Simulation summary

When V2CdCs2O6Cl2 [Cm, #8] is calculated with r2SCAN meta-GGA, the stiffness matrix element C44 is 16.0 GPa, the stiffness matrix element C55 is 12.8 GPa, the stiffness matrix element C66 is 18.4 GPa, the stiffness matrix element C15 is 3.8 GPa, the stiffness matrix element C25 is -2.6 GPa and the stiffness matrix element C35 is 0.5 GPa.
We ran r2SCAN+rVV10 and r2SCAN on GaLaSe2 [Cm, #8] and found that its stiffness matrix element C44 is 39.9 GPa, its stiffness matrix element C55 is 35.9 GPa, its stiffness matrix element C66 is 51.7 GPa, its stiffness matrix element C15 is 0.7 GPa, its stiffness matrix element C25 is 0.9 GPa and its stiffness matrix element C35 is -1.4 GPa.
We ran r2SCAN meta-GGA on MgInGaO4 [R3m] and found that its stiffness matrix element C11 is 259 GPa, its stiffness matrix element C12 is 141 GPa, its stiffness matrix element C13 is 118 GPa, its stiffness matrix element C33 is 253 GPa, its stiffness matrix element C44 is 75.0 GPa and its stiffness matrix element C14 is -10.8 GPa.
When beta-SnB4O7 is calculated with r2SCAN meta-GGA, the stiffness matrix element C11 is 298 GPa, the stiffness matrix element C12 is 69.8 GPa, the stiffness matrix element C13 is 52.6 GPa, the stiffness matrix element C22 is 333 GPa, the stiffness matrix element C23 is 45.1 GPa and the stiffness matrix element C33 is 354 GPa.
We ran r2SCAN meta-GGA on chalcopyrite BeSnAs2 [I-42d] and found that its stiffness matrix element C11 is 113 GPa, its stiffness matrix element C12 is 47.5 GPa, its stiffness matrix element C13 is 44.6 GPa, its stiffness matrix element C33 is 113 GPa, its stiffness matrix element C44 is 56.9 GPa and its stiffness matrix element C66 is 59.7 GPa.
We ran r2SCAN meta-GGA on Al3YN4 [Cm, #8] and found that its stiffness matrix element C11 is 263 GPa, its stiffness matrix element C12 is 108 GPa, its stiffness matrix element C13 is 121 GPa, its stiffness matrix element C22 is 300 GPa, its stiffness matrix element C23 is 109 GPa and its stiffness matrix element C33 is 282 GPa.
When Ca4LuO10B3 [Cm, #8] is calculated with r2SCAN meta-GGA, the stiffness matrix element C46 is 6.5 GPa.
When LiZn(CO3)(OH) [Pmn21] is calculated with r2SCAN meta-GGA, the stiffness matrix element C11 is 78.8 GPa, the stiffness matrix element C12 is 29.8 GPa, the stiffness matrix element C13 is 35.8 GPa, the stiffness matrix element C22 is 134 GPa, the stiffness matrix element C23 is 55.9 GPa and the stiffness matrix element C33 is 120 GPa.